At the transition-state theory on rev-vdW-DF2//r2SCAN+rVV10 level, the reaction [C8H17S]* + HfCp(NMe2)3 → NMe2* + [C8H17S]Hf(C5H5)(NMe2)2 (HfCp(NMe2)3 = (cyclopentadienyl)tris(dimethylamido)hafnium) at a full inhibitor layer of 1-octanethiol (bound by OctSH → C8H17S* + ½ H2; 6.1 per nm²), less one molecule per cell, on clean (110) surface of tungsten (1.48 nm² supercell, gas pressure 10 Pa) (remark: not checked against measurements; an inhibitor lifts off the surface, over an unknown barrier; from a constrained structure, not a true saddle; with estimated vibrations) shows a log10[k(250 °C)/s⁻¹] for the adsorbed precursor state reacting of -56.1.
At the rev-vdW-DF2//r2SCAN+rVV10 level, the reaction O-H* + Ru(EtCp)2 → O-Ru(EtCp)* + EtCpH (Ru(EtCp)2 = bis(ethylcyclopentadienyl)ruthenium) on aminated monoclinic HfO2(001) surface with 3.8 NH2 and 3.8 OH groups per nm² (all in bridging sites) (surface cell area 1.06 nm²) (remark: r2SCAN+rVV10 missed its lab check on barriers; a higher saddle may lie on the way; crowded by its periodic images; the slab has a lower form) shows a surface reaction barrier starting from the adsorbed state of 2.34 eV and a ΔETS (vs. separated reactants) of 1.52 eV.
According to rev-vdW-DF2//r2SCAN+rVV10, the reaction Hf(NMe2)4 → HfC8H24N4(H2)* (in which the surface's O-H bond parts, with what it took from the surface in brackets; Hf(NMe2)4 = tetrakis(dimethylamido)hafnium) at a full inhibitor layer of butylphosphonic acid (bound by BuPO3H2 + OH* → PC4H10O3* + H2O; 1.4 per nm²), less one molecule per cell, on amorphous WO3 with an OH density of 4.1 nm⁻², as a model of native W oxide (surface cell area 1.46 nm²) (remark: not checked against measurements; one patch of a glass that a learned potential made) has a reaction energy from the separated reactants to the adsorbed products of -3.76 eV.
According to transition-state theory on optB88-vdW//r2SCAN+rVV10, the reaction Ru(EtCp)2 → RuC14H17* + H* (Ru(EtCp)2 = bis(ethylcyclopentadienyl)ruthenium) at a full inhibitor layer of aniline (bound by aniline → C6H6N* + H*; 1.4 per nm²), less one molecule per cell, on dried amorphous SiO2, with strained, exposed Si and 1.4 free OH per nm² (1.45 nm² cell, gas at 10 Pa) (remark: not checked against measurements; an unconfirmed saddle; crowded by its periodic images; one patch of a glass that a learned potential made; the slab has a lower form; with estimated vibrations) has a log10 of the net rate per site in s⁻¹ at 150 °C, ignoring competing reactions of 1.9, a log10 of the net rate per site in s⁻¹ at 250 °C, ignoring competing reactions of 1.9 and a log10 of the net rate per site in s⁻¹ at 350 °C, ignoring competing reactions of 0.7.
At the transition-state theory on r2SCAN+rVV10 level, the reaction [C4H7O2]* + HfCl4 → Cl* + [C4H7O2]HfCl3* at a full inhibitor layer of butanoic acid (bound by nPrCOOH → C4H7O2* + ½ H2; 6.1 per nm²), less one molecule per cell, on clean (111) surface of copper (1.48 nm² supercell, gas pressure 10 Pa) (remark: not checked against measurements; from a constrained structure, not a true saddle; the top may be a constrained point on the way into the layer; with estimated vibrations) shows a log10 of the forward prefactor in s⁻¹ at 250 °C, with the adsorbed state as the initial state of 12.1 and a log10[k(250 °C)/s⁻¹] for the adsorbed precursor state reacting of 5.3.
According to r2SCAN+rVV10, tricarbonyl(trimethylenemethane)ruthenium adsorbed on a full inhibitor layer of butanethiol (bound by BuSH → C4H9S* + ½ H2; 5.0 per nm²), less one molecule per cell, on (110) face of molybdenum with a half monolayer of atomic oxygen adsorbed in threefold hollow positions (2×1 periodicity) (surface cell area 1.82 nm²) (remark: the reference layer relaxed to a lower form) has a shortest distance from the molecule's O to an inhibitor's H of 2.40 angstrom, a Ru height of the precursor above the pristine layer's top heavy atom of 1.3 angstrom and a q_Bader of the adsorbed molecule of -0.01 e.
According to transition-state theory on rev-vdW-DF2//r2SCAN+rVV10, the reaction Ru(dmbd)(CO)3 → RuC9H10O3* (in which the surface's O-H bond parts; Ru(dmbd)(CO)3 = tricarbonyl(2,3-dimethylbutadiene)ruthenium) on wurtzite-phase ZnO(0001) hydroxylated to a coverage of 5.6 bridge-bonded OH per nm² (1.08 nm² supercell, gas pressure 10 Pa) (remark: this method missed its lab check on sticking probabilities; a lower, reacted state exists; the polar slab has an unscreened field) has an Arrhenius activation energy for reaction from the adsorbed state (250 °C) of 0.54 eV, a log10[k(250 °C)/s⁻¹] for the adsorbed precursor state reacting of 6.5, a decadic logarithm of the reverse reaction rate constant, k in s⁻¹, at 250 °C of 6.0 and a log₁₀ of the forward reaction rate per surface site (s⁻¹) at 250 °C, back reaction ignored of -2.4.
At the transition-state theory on rev-vdW-DF2//r2SCAN+rVV10 level, the reaction HfCp2Me2 → C12H15Hf* + H* (by C-H scission; HfCp2Me2 = bis(cyclopentadienyl)dimethylhafnium) at a full inhibitor layer of butanethiol (bound by BuSH → C4H9S* + ½ H2; 5.7 per nm²) on bare Ru(0001) (1.57 nm² cell, gas at 10 Pa) (remark: not checked against measurements; from a constrained structure, not a true saddle; the inhibitors move aside, over an unknown barrier; with estimated vibrations) shows an Arrhenius activation energy for reaction from the adsorbed state (250 °C) of 5.48 eV, a log10[k(250 °C)/s⁻¹] for the adsorbed precursor state reacting of -42.2 and a lg of the reactive collision probability at the surface at 250 °C of -56.4.
According to ωB97M-V//r2SCAN+rVV10, the reaction Ru(tmm)(CO)3 → Ru(tmm)(CO)2* + CO (Ru(tmm)(CO)3 = tricarbonyl(trimethylenemethane)ruthenium) on Si(100)(2×1) saturated with one OH/H pair per dimer (all OH on one side of the row) (surface cell area 1.18 nm²) (remark: r2SCAN+rVV10 missed its lab check on barriers) has a surface reaction barrier starting from the adsorbed state of 1.70 eV and a ΔETS (vs. separated reactants) of 1.10 eV.
At the transition-state theory on rev-vdW-DF2//r2SCAN+rVV10 level, the reaction Mo(CO)6 → Mo(CO)5* + CO* at a full inhibitor layer of CF3COOH (bound by CF3COOH → C2O2F3* + ½ H2; 5.6 per nm²) on bare TiN(100) (1.78 nm² cell, gas at 10 Pa) (remark: not checked against measurements; a surface atom is drawn up, over an unknown barrier; from a constrained structure, not a true saddle; with estimated vibrations) shows an Arrhenius activation energy for reaction from the adsorbed state (250 °C) of 4.94 eV, a log10[k(250 °C)/s⁻¹] for the adsorbed precursor state reacting of -36.9 and a lg of the reactive collision probability at the surface at 250 °C of -52.0.
At the transition-state theory on r2SCAN+rVV10 level, H2O adsorbed on a full inhibitor layer of acetylacetone (enol) (bound by Hacac + OH* → C5H7O2* + H2O; 2.5 per nm²) on model ruthenium native oxide, disordered RuO2 on Ru(0001), OH density 3.8 per nm² (surface cell area 1.57 nm²) (remark: this method missed its lab check on layers' densities and losses; one patch of a glass that a learned potential made) shows an activation energy for molecular desorption from the Arrhenius equation at 250 °C of 1.16 eV, a log10 of the prefactor of molecular desorption in s⁻¹ at 250 °C of 17.1, a log10 of the molecular desorption rate constant in s⁻¹ at 150 °C of 3.2, a log10 of the molecular desorption rate constant in s⁻¹ at 250 °C of 5.8, a log10 of the molecular desorption rate constant in s⁻¹ at 350 °C of 7.6 and a log10 of the molecular desorption rate constant in s⁻¹ at 450 °C of 8.9.
At the transition-state theory on optB88-vdW//r2SCAN+rVV10 level, the reaction N-H* + Ru(C6H6)(chd) → N-Ru(chd)(C6H6·H)* (Ru(C6H6)(chd) = (benzene)(1,3-cyclohexadiene)ruthenium) on β-Si3N4(0001) with 6.0 OH and 6.0 NH per nm² (1.50 nm² cell, gas at 10 Pa) (remark: r2SCAN+rVV10 missed its lab check on sticking probabilities; a lower path may exist; a structure isn't fully relaxed; other bonds change too; the saddle may be that of another motion; the slab has a lower form; with estimated vibrations) shows a log10[k(250 °C)/s⁻¹] for the adsorbed precursor state reacting of -17.2.